{"compound": "beta-SiC", "system": "H_C defect, charge state +3", "method": "DFT-r2SCAN", "remark": "rough, as an atom is too loosely held to be harmonic", "spring constant for stretching between hydrogen and the closest silicon atom [eV/Å²]": -0.1, "k_stretch(H–Si) for the 2nd–4th closest Si atoms to H [eV/Å²]": -1.9}
{"compound": "zinc-blende GeSi", "space_group": "F-43m, cubic", "system": "H_i defect, ordered model, q = +1", "method": "DFT-r2SCAN", "remark": "rough, as an atom is too loosely held to be harmonic", "spring constant for stretching between hydrogen and the closest silicon atom [eV/Å²]": 7.6, "spring constant for stretching between hydrogen and the closest germanium atom [eV/Å²]": 4.2, "k_stretch(H–Ge) for the 2nd–4th closest Ge atoms to H [eV/Å²]": 0.5, "k_stretch(H–Si) for the 2nd–4th closest Si atoms to H [eV/Å²]": 0.5}